| compound | case | functional | remark | result |
|---|---|---|---|---|
| amorphous InGaZnO4 (cooled at 270 K/ps) | In atom (neighbours O at 2.05, 2.06, 2.08 and 2.08 Å; nearest metal Zn at 3.00 Å; 2.4 Å from the defect) at an O vacancy (charge +2; the missing O was bonded to 1 In and 2 Zn; nearest metals Zn at 1.9 Å, Zn at 2.3 Å, In at 2.4 Å, Zn at 3.3 Å and In at 3.3 Å) | DFT-r2SCAN | such values missed their lab check, which had only other elements; a learned potential made the glass | quadrupole coupling C_Q of ¹¹⁵In 504 MHz; field-gradient asymmetry η 0.46 |
| wurtzite GaN with Zn on 16.7% of the cation sites and Hf on 16.7% of the cation sites | (0001) film at -2% biaxial strain, one quasi-random Ga32Zn8Hf8N48 cell | r2SCAN+rVV10 | - | density 7.176 g/cm³; effective polar phonon frequency (perpendicular to c) 540 cm-1; effective polar phonon frequency (along c) 493 cm-1 |